Simulation summary

formula & symmetry & system & theory & remark & specific surface energy [J m-2] \\
\hline
V3PdCu & I4mm & (110) surface, 4.2 Å film & HSEsol & doubtful: it includes the strain energy of another functional's geometry & 2.29 \\
W3V(110) surface & Fm-3m, #225 & 8.8 Å thin film & HSE & doubtful: it includes the strain energy of another functional's geometry & 3.63 \\
CrGe2 & Pnma & (001) surface, 8.2 Å film & PET-OMat-S (machine-learned potential) & - & 1.61 \\
Ca2Ge3O8(110) surface & C2/m, #12 & 15.4 Å thin film & r²SCAN & - & 0.98 \\
MgInAl & P4/nmm & (100) surface, 6.2 Å film & HSE12s & doubtful: it includes the strain energy of another functional's geometry & 0.56 \\
CoNi5 & P-6m2 & (11-20) surface, 7.3 Å film & r²SCAN & - & 2.47 \\
NiPd2RuGe2(100) surface & P4_2/nmc, #137 & 7.3 Å thin film & GGA-PBEsol & - & 1.70 \\
InSn3Se4 & P4/mmm & (110) surface, 8.9 Å film & GGA-PBEsol & - & 0.30 \\